mBEEF gives SrIrCuZn in R3m (-1.5% uniaxial strain along [1-100]) an average DOS within approximately ±0.2 eV of the Fermi level of 0.418 states/eV per atom and a mean magnitude of the group velocity on the Fermi surface of 5.010 10⁵ m/s. DFT (r2SCAN) predicts that trigonal Cu4SSeTe2 in P3m1 has an average DOS within approximately ±0.2 eV of the Fermi level of 0.720 states/eV per atom. DFT (r2SCAN) gives tetragonal Ti2Pd2Ni2InAl in P-4m2 (on the lattice of Ti2Pd2Au2InAl) an average DOS within approximately ±0.2 eV of the Fermi level of 0.836 states/eV per atom. DFT (r2SCAN) gives tetragonal CuAl7 in P4/mmm (on the lattice of AgAl7) (remark: doubtful) an average DOS within approximately ±0.2 eV of the Fermi level of 0.344 states/eV per atom. DFT (r2SCAN) predicts that ZrTiTa2Mo6 in Amm2 (-1.5% biaxial strain in the (001) plane, other dimensions held) has an average DOS within approximately ±0.2 eV of the Fermi level of 0.790 states/eV per atom, an E_strained − E_unstrained of 11.12 meV per atom and a half-trace of the in-plane stress tensor (compression negative) of -7.402 GPa. HISS gives tetragonal Au2Cu in I4/mmm an average DOS within approximately ±0.2 eV of the Fermi level of 0.183 states/eV per atom and a mean magnitude of the group velocity on the Fermi surface of 14.77 10⁵ m/s. optB88-vdW gives tetragonal Ni5Cu in P4/mmm an average DOS within approximately ±0.2 eV of the Fermi level of 1.532 states/eV per atom, a spin polarisation in the vicinity of the Fermi level of -73.70 % and a largest on-site spin moment of 0.629 μ_B. hybrid DFT (HSE06) gives Ti2NbV2Fe in C2/m (-4.5% biaxial strain in the (100) plane, other dimensions held) (remark: doubtful: the average over energy may be far from the value at the Fermi level itself, and can even change the other way) an average DOS within approximately ±0.2 eV of the Fermi level of 0.463 states/eV per atom. hybrid DFT (HSE06) predicts that orthorhombic V3Ag in Cmmm (on the lattice of V3Zn) has an average DOS within approximately ±0.2 eV of the Fermi level of 0.611 states/eV per atom and a mean magnitude of the group velocity on the Fermi surface of 4.838 10⁵ m/s. DFT (PBEsol) predicts that orthorhombic Ti2TaSn in Cmcm has an average DOS within approximately ±0.2 eV of the Fermi level of 0.853 states/eV per atom, a shear modulus (VRH average) of 64.19 GPa, a polycrystalline Young's modulus (Hill) of 168.0 GPa, a VRH Poisson's ratio of 0.309, an isotropic aggregate VP of 4.968 km s⁻¹ and a shear sound speed (polycrystalline) of 2.613 km s⁻¹. DFT (PBEsol) predicts that orthorhombic MgCdInBi in Pmmm (-2.4% uniaxial strain along [001]) has an average DOS within approximately ±0.2 eV of the Fermi level of 0.420 states/eV per atom, a mean magnitude of the group velocity on the Fermi surface of 9.229 10⁵ m/s, an E_strained − E_unstrained of 1.885 meV per atom and a uniaxial stress (+ tensile, − compressive) of -0.748 GPa. DFT (r2SCAN) gives tetragonal Ti3Mo2Rh in P4/mmm an average DOS within approximately ±0.2 eV of the Fermi level of 0.998 states/eV per atom. TM gives orthorhombic TiWMoSi6 in Fmm2 an average DOS within approximately ±0.2 eV of the Fermi level of 0.315 states/eV per atom. DFT (LDA) predicts that tetragonal In4RhCu in I422 has an average DOS within approximately ±0.2 eV of the Fermi level of 0.411 states/eV per atom. DFT (PBEsol) predicts that cubic TiMo3CN3 in Pm-3m (on the lattice of TiNb3CN3) has an average DOS within approximately ±0.2 eV of the Fermi level of 0.618 states/eV per atom. DFT (PBEsol) predicts that cubic MgYRh4 in F-43m has an average DOS within approximately ±0.2 eV of the Fermi level of 0.809 states/eV per atom, a shear modulus (VRH average) of 70.71 GPa, a polycrystalline Young's modulus (Hill) of 186.6 GPa, a stiffness matrix element C11 of 240.2 GPa, a stiffness matrix element C12 of 138.6 GPa and a stiffness matrix element C44 of 88.28 GPa. WC predicts that LaCuO3 in R-3c (+2.4% uniaxial strain along [11-20], other dimensions held) has an average DOS within approximately ±0.2 eV of the Fermi level of 0.287 states/eV per atom, an E_strained − E_unstrained of 4.452 meV per atom and a uniaxial stress (+ tensile, − compressive) of 5.508 GPa. MS2 gives trigonal NiCuSb2 in P-3m1 an average DOS within approximately ±0.2 eV of the Fermi level of 0.371 states/eV per atom and a mean magnitude of the group velocity on the Fermi surface of 7.516 10⁵ m/s. PBEsol+SOC gives Mn2NiSi in P4/mmm an average DOS within approximately ±0.2 eV of the Fermi level of 0.921 states/eV per atom, a largest on-site spin moment of 1.862 μ_B and a magnitude of the largest atomic orbital magnetic moment of 0.011 μ_B. hybrid DFT (HSE06) predicts that tetragonal HfAg2 in P4/nmm (at 7.5 GPa) has an average DOS within approximately ±0.2 eV of the Fermi level of 0.212 states/eV per atom. DFT (r2SCAN) predicts that ZrAgGa2 in P4/mmm (+3% biaxial strain in the (001) plane, other dimensions held) has an average DOS within approximately ±0.2 eV of the Fermi level of 0.342 states/eV per atom, a mean magnitude of the group velocity on the Fermi surface of 6.660 10⁵ m/s, an E_strained − E_unstrained of 22.98 meV per atom and a half-trace of the in-plane stress tensor (compression negative) of 6.412 GPa. r2SCAN+SOC gives AgLaSn in P63/mmc an average DOS within approximately ±0.2 eV of the Fermi level of 0.213 states/eV per atom. DFT (LDA) gives tetragonal HfZr2Au in P4/mmm an average DOS within approximately ±0.2 eV of the Fermi level of 0.714 states/eV per atom and a mean magnitude of the group velocity on the Fermi surface of 2.830 10⁵ m/s. r2SCAN+rVV10 predicts that trigonal ordered ZrS1.5Te0.5 in P3m1 (+1% biaxial strain in the (0001) plane, other dimensions held) has an average DOS within approximately ±0.2 eV of the Fermi level of 0.199 states/eV per atom, an E_strained − E_unstrained of 2.065 meV per atom and a half-trace of the in-plane stress tensor (compression negative) of 1.386 GPa. rev-vdW-DF2 gives tetragonal WMoSn in I4/mmm (-0.5% biaxial strain in the (001) plane) an average DOS within approximately ±0.2 eV of the Fermi level of 0.339 states/eV per atom. DFT (PBEsol) gives Ca2LaCu in P4mm an average DOS within approximately ±0.2 eV of the Fermi level of 1.262 states/eV per atom, a mean magnitude of the group velocity on the Fermi surface of 2.194 10⁵ m/s, a shear modulus (VRH average) of 15.40 GPa, a polycrystalline Young's modulus (Hill) of 38.91 GPa, a stiffness matrix element C11 of 55.72 GPa and a stiffness matrix element C12 of 12.97 GPa. AM05 gives hexagonal Ti4GaGeN2 in P-6m2 an average DOS within approximately ±0.2 eV of the Fermi level of 0.470 states/eV per atom. mBEEF gives Ag8Al in I4/mmm an average DOS within approximately ±0.2 eV of the Fermi level of 0.266 states/eV per atom. optB86b-vdW gives trigonal In2GaAs2Sb in P3m1 (-0.8% uniaxial strain along [0001]) an average DOS within approximately ±0.2 eV of the Fermi level of 0.070 states/eV per atom. DFT (LDA) predicts that orthorhombic tungsten diphosphide (+2% biaxial strain in the (100) plane) has an average DOS within approximately ±0.2 eV of the Fermi level of 0.179 states/eV per atom. hybrid DFT (HSE06) predicts that tetragonal Mg2V2Zr in I4/mmm (remark: not the ground state; doubtful) has an average DOS within approximately ±0.2 eV of the Fermi level of 0.616 states/eV per atom. PBEsol+SOC gives tetragonal LaCoAl5 in P4/mmm an average DOS within approximately ±0.2 eV of the Fermi level of 0.281 states/eV per atom.